Calculated properties

formula & space group & case & method & remark & result \\
\hline
La$_4$Se$_2$SO$_8$ & P$\bar{1}$ & temperature: 300 & Boltzmann equation in PET-MAD, on a structure that the potential relaxed and DFT didn't & - & mean frequency-normalised phonon linewidth at room temperature from MLIP-based Boltzmann transport 14.18 % \\
Ga$_2$Al$_2$Hf$_3$Sn$_2$O$_{16}$ & C2/m & - & PBEsol & - & theoretical band gap E$_g$ 2.98 eV \\
Sc3As2Se & Immm & - & r²SCAN & - & crystallographic density D$_x$ 4.92 g/cc; decomposition energy ΔE$_d$ (compound minus competing phases) -3 meV atom⁻¹; N(E$_F$) 0.30 per eV per atom \\
HfOBr2 & Immm & - & r²SCAN & - & crystallographic density D$_x$ 5.71 g/cc; decomposition energy ΔE$_d$ (compound minus competing phases) 160 meV atom⁻¹; cohesive energy per atom 5.23 eV atom⁻¹ \\
Co$_2$Ni & Cmcm & - & r²SCAN & - & net spin moment 1.43 Bohr magnetons per atom \\
MoSiN4 & P-6m2 & - & r²SCAN & - & crystallographic density D$_x$ 5.75 g/cc; decomposition energy ΔE$_d$ (compound minus competing phases) 568 meV atom⁻¹; cohesive energy per atom 5.09 eV atom⁻¹ \\
orthorhombic ZnTa$_2$O$_6$ & - & (130) surface plane & r²SCAN & - & E$_{surf}$ 1.21 J/m² \\
CaPbS$_2$ & I4$_1$/amd & - & r2SCAN, without spin-orbit coupling, averaged at 300 K & - & average hole effective mass 0.29 mₑ \\
TiTaS4 & P2/m & - & r2SCAN+rVV10 & - & heat of formation -1.37 eV atom⁻¹ \\
YCoC & Pmmm & - & r²SCAN & - & heat of formation -0.35 eV atom⁻¹ \\
CaHfNi2Sb2 & P-4m2 & temperature: 300 & Boltzmann equation in PET-MAD, on a structure that the potential relaxed and DFT didn't & - & mean phonon thermal conductivity κ$_{ph}$ at room temperature from the Peierls-Boltzmann equation with a learned interatomic potential 4.46 W/(m K); lattice thermal conductivity (LTC) along the highest-LTC direction, MLFF-based BTE, 300 K 4.82 W/(m K); lowest principal lattice thermal conductivity (LTC) at room temperature from a phonon BTE calculation with a machine learning potential (MLP) 3.74 W/(m K); lattice thermal conductivity anisotropy ratio κ$_{max}$/κ$_{min}$ at room temperature (BTE, machine-learned potential) 1.29; average isotopically pure lattice thermal conductivity at room temperature (BTE, machine-learning potential) 4.55 W/(m K); mean frequency-normalised phonon linewidth at room temperature from MLIP-based Boltzmann transport 1.17 % \\
Ni$_3$CuBe$_4$ & Im$\bar{3}$m & - & r²SCAN & - & heat of formation -0.36 eV atom⁻¹ \\
Y4BiO4Te & P4/mmm & (102) surface & r²SCAN & - & vacuum work function 3.80 eV \\
NiPtO$_3$ & C2/m & - & r2SCAN+U & - & max. atomic moment 1.68 μB; spontaneous magnetization 0.00 T; lowest energy among non-FM spin configurations, referenced to FM -8 meV per magnetic atom \\
Li$_3$Y$_3$Se$_2$O$_{12}$ & Ia$\bar{3}$d & - & HSE06 & - & theoretical minimum direct band gap 4.87 eV; theoretical band gap with SOC 4.86 eV; crystallographic density D$_x$ 4.94 g/cc; decomposition energy ΔE$_d$ (compound minus competing phases) 64 meV atom⁻¹ \\
Co$_3$PtAl$_4$ & P4/mmm & - & r²SCAN & the magnetic order is undecided & max. atomic moment 1.05 μB; spontaneous magnetization 0.04 T; modulus of the electron spin polarization P(E$_F$) 11 %; lowest energy among non-FM spin configurations, referenced to FM -16 meV per magnetic atom \\